First-principles data

| Formula | Symmetry | Theory | Energy of formation [eV/atom] |
|---|---|---|---|
| monoclinic CdZn3Te4 | Pm | MACE-MPA-0 (machine-learned potential) | -0.49 |
| Cr4Te5Se3 | R3 | r²SCAN+rVV10 | -0.41 |